DFT results

When PuAl₂Si₂ (Imma, #74) is calculated with r²SCAN, the resistivity × MFP, worst axis is 184 ×10⁻¹⁶ Ω m². When Fe₂MnSn (I4mm, #107) is calculated with r²SCAN, the resistivity × MFP, worst axis is 39.1 ×10⁻¹⁶ Ω m². We ran r²SCAN on V₄AuZnC₂ (P-6m2, #187) and found that its resistivity × MFP, worst axis is 23.2 ×10⁻¹⁶ Ω m². We ran r²SCAN+rVV10 on AsTe3 (Cmmm) and found that its resistivity × MFP, worst axis is 8.06 ×10⁻¹⁶ Ω m². When LaCu₄Si₂ (Cmmm, #65) is calculated with r²SCAN, the resistivity × MFP, worst axis is 14.2 ×10⁻¹⁶ Ω m². When La₂Au₃In₅ (Cmc2₁, #36) is calculated with r²SCAN, the resistivity × MFP, worst axis is 52.1 ×10⁻¹⁶ Ω m². When Sr₄Rh (Cmce, #64) is calculated with r²SCAN+rVV10, the resistivity × MFP, worst axis is 33.2 ×10⁻¹⁶ Ω m². When SrLa₂Zn₂Ga₂ (R-3m, #166) is calculated with r²SCAN, the resistivity × MFP, worst axis is 111 ×10⁻¹⁶ Ω m². We ran r²SCAN on CaMg₂Al (Cmcm, #63) and found that its resistivity × MFP, worst axis is 19.3 ×10⁻¹⁶ Ω m². We ran r²SCAN on HfZrAl₆ (I4mm, #107) and found that its resistivity × MFP, worst axis is 29.7 ×10⁻¹⁶ Ω m². We ran r²SCAN on MnPd₂Ag (I4/mmm, #139) and found that its resistivity × MFP, worst axis is 14.0 ×10⁻¹⁶ Ω m². When Mg₂Au (P-62m, #189) is calculated with r²SCAN, the resistivity × MFP, worst axis is 14.4 ×10⁻¹⁶ Ω m². When La₁₂RuIr₆ (R-3, #148) is calculated with r²SCAN, the resistivity × MFP, worst axis is 47.8 ×10⁻¹⁶ Ω m². We ran r²SCAN on Ca8Ga2Al (Immm) and found that its resistivity × MFP, worst axis is 82.2 ×10⁻¹⁶ Ω m² and its current spin polarization is 13 %. We ran r²SCAN on Mg3Pt2Au (P4/mmm) and found that its resistivity × MFP, worst axis is 13.7 ×10⁻¹⁶ Ω m². When Pd₈As (I4/mmm, #139) is calculated with r²SCAN, the resistivity × MFP, worst axis is 9.27 ×10⁻¹⁶ Ω m². When ScZr₂P₃ (Pnma, #62) is calculated with r²SCAN, the resistivity × MFP, worst axis is 18.6 ×10⁻¹⁶ Ω m². When Ni₂SnBi (Pmmn, #59) is calculated with r²SCAN, the resistivity × MFP, worst axis is 16.6 ×10⁻¹⁶ Ω m². We ran r²SCAN on WMo₃B₄ (Imm2, #44) and found that its resistivity × MFP, worst axis is 14.6 ×10⁻¹⁶ Ω m². We ran r²SCAN on Ta₂CN (P4/mmm, #123) and found that its resistivity × MFP, worst axis is 5.73 ×10⁻¹⁶ Ω m². When Sc₄Mo₂C₃S₃ (C2/c, #15) is calculated with r²SCAN, the resistivity × MFP, worst axis is 351 ×10⁻¹⁶ Ω m². We ran r²SCAN on Sc₆RhCu₂ (Immm, #71) and found that its resistivity × MFP, worst axis is 35.9 ×10⁻¹⁶ Ω m². When Hf₂TiZn₃ (P4/mmm, #123) is calculated with r²SCAN, the resistivity × MFP, worst axis is 41.7 ×10⁻¹⁶ Ω m². When NbVCr (Imma, #74) is calculated with r²SCAN, the resistivity × MFP, worst axis is 16.9 ×10⁻¹⁶ Ω m².